* alpha-cristobalite SiO2 (101) surface, single silanol coverage 4.9 /nm², reaction O-Mo(NtBu)2(NMe2)* + H2O + H2O → O-Mo(NtBu)2(OH)* + HNMe2 + H2O (co-reactant's ligand exchange; following O-H* + Mo(NtBu)2(NMe2)2 → O-Mo(NtBu)2(NMe2)* + HNMe2; the grafted Mo is bonded to one O of the surface), lateral cell area of 1.63 nm²: HSE06-D3(BJ)//r2SCAN+rVV10 (remark: not checked against measurements) co-adsorption energy of both molecules before reaction, negative if bound -0.61 eV, E_rxn (separated products vs. separated reactants) 0.26 eV, ΔE_rxn from the separated reactants to the separated products, at the most favourable site found 0.00 eV, product-complex energy relative to the separated reactants (products adsorbed, not yet desorbed) -1.27 eV, ΔE_des for release of both gas-phase products 1.53 eV
* Si(100)-(2×1), with one OH and one H on each dimer, and every OH on the same side of the row, etch step (*Si)2(*SiH)Si(OH) + HF(g) + H2O(g) → (*Si)(*SiH)SiF(OH) + *SiH + H2O(g) (HF breaking the Si-Si back bond, with H2O as the proton's relay), 1.18 nm² cell: rev-vdW-DF2//r2SCAN+rVV10 (remark: not checked against measurements) co-adsorption energy of both molecules before reaction (negative if bound) -1.39 eV, reaction energy at infinite separation of both reactants and products -0.87 eV, final-state energy before desorption, relative to the separated reactants -1.36 eV, energy of the desorbed gaseous product relative to its adsorbed state 0.49 eV
* β-Si3N4(0001) with 6.0 NH2 and 6.0 NH per nm², etch step (*N)2SiF2 + HF(g) + iPrOH(g) → (*N)SiF3 + *NH + CH3(CH(CH3)(OH))(g) (HF breaking the Si-N back bond, with iPrOH as the proton's relay; once the site has reacted with 1 HF; the site also has a dative bond to *NH2), 1.50 nm² cell: r2SCAN+rVV10 (remark: not checked against measurements; a lower adsorbed state, with the proton already passed, may exist) co-adsorption energy of the two reactant molecules (negative if bound) -1.60 eV
* Si0.5Ge0.5(100) (2×1) reconstruction with one H on each atom of the dimers, etch step (*Ge)2(*SiH)GeH + HF(g) + H2O(g) → (*Ge)2(*SiH)GeF + H2(g) + H2O(g) (HF replacing H, with H2O as the proton's relay), A = 1.22 nm² per surface cell: r2SCAN+rVV10 (remark: not checked against measurements; one random arrangement of the alloy) co-adsorption energy of both molecules before reaction (negative if bound) -0.80 eV, reaction energy at infinite separation of both reactants and products -0.39 eV, final-state energy before desorption, relative to the separated reactants -0.88 eV, energy to desorb both gaseous products 0.50 eV
* Ge(100)-(2×1), with one H on each dimer atom, etch step (*Ge)2(*GeH)GeH + HF(g) + H2O(g) → (*Ge)(*GeH)GeHF + *GeH + H2O(g) (HF breaking the Ge-Ge back bond, with H2O as the proton's relay), 1.28 nm² cell: rev-vdW-DF2//r2SCAN+rVV10 (remark: not checked against measurements) co-adsorption energy of the two reactant molecules (negative if bound) -0.73 eV, energy of reaction for infinitely separated reactants and products 0.40 eV, adsorbed product complex energy with respect to the isolated reactants -0.02 eV, energy required to desorb the volatile reaction product 0.42 eV
* fluorinated rutile TiO2(110) surface with 5.2 terminal and 5.2 bridging F atoms per nm², etch step *TiF + *O + HF(g) + HF(g) → *TiF-F + *O-H + HF(g) (HF splitting its H-F bond over TiF and O, with a second HF as the proton's relay), A = 1.15 nm² per surface cell: HSE06-D3(BJ)//r2SCAN+rVV10 (remark: not checked against measurements; sensitive to the slab's thickness; the surface is metastable, as it has a lower form) co-adsorption energy of both molecules before reaction (negative if bound) -0.60 eV, reaction energy at infinite separation of both reactants and products 0.87 eV, final-state energy before desorption, relative to the separated reactants 0.56 eV